{"formula": "AgCdZr6", "sg": "No. 200", "xc": "MS1", "energy of formation [eV/atom]": -0.12}
{"formula": "Ti3WC4", "sg": "No. 38", "xc": "HSE06", "energy of formation [eV/atom]": -0.15}
{"formula": "WV2HfO10", "sg": "No. 75", "xc": "PBEsol", "energy of formation [eV/atom]": -2.52}
{"formula": "Ga5Sr", "sg": "No. 191", "xc": "HSE06", "remark": "doubtful: it includes the strain energy of another functional's geometry", "energy of formation [eV/atom]": -0.25}
{"formula": "Ba8SbP3", "sg": "No. 38", "xc": "r2SCAN+SOC", "energy of formation [eV/atom]": -0.97}
{"formula": "HgBe3S4", "sg": "No. 215", "xc": "r2SCAN", "energy of formation [eV/atom]": -0.86}
{"formula": "IrWNbO9", "sg": "No. 156", "xc": "vdW-DF2", "remark": "doubtful: it includes the strain energy of another functional's geometry", "energy of formation [eV/atom]": -1.85}
{"formula": "BaHfBi2O8", "sg": "C2/m", "xc": "r2SCAN", "energy of formation [eV/atom]": -1.86}
{"formula": "MgBiSbF8", "sg": "Cm", "xc": "HSE06+D3(BJ)", "energy of formation [eV/atom]": -2.74}
{"formula": "Ba3Sb2O8", "sg": "No. 166", "xc": "MACE-MPA-0 (machine-learned potential)", "energy of formation [eV/atom]": -2.27}
{"formula": "Cu3InPd2", "sg": "No. 123", "xc": "r2SCAN+SOC", "energy of formation [eV/atom]": -0.12}
{"formula": "MgZn2CdTe2Se2", "sg": "Pm", "xc": "PBEsol+D3(BJ)", "energy of formation [eV/atom]": -0.54}
{"formula": "CrV3B2", "sg": "No. 42", "xc": "RPA@r2SCAN", "energy of formation [eV/atom]": -0.52}
{"formula": "Al2CuNiRu", "sg": "No. 107", "xc": "HSE06", "remark": "doubtful: it includes the strain energy of another functional's geometry", "energy of formation [eV/atom]": -0.58}
{"formula": "lithium oxide (Li2O)", "sg": "No. 225", "xc": "RPA@r2SCAN", "remark": "doubtful: it includes the strain energy of another functional's geometry", "energy of formation [eV/atom]": -2.05, "measured": "formation enthalpy = -594 kJ/mol (298 K)"}
{"formula": "tetradymite-type Hf2PTe2", "sg": "No. 166", "xc": "HSE06+D3(BJ)", "energy of formation [eV/atom]": -1.23}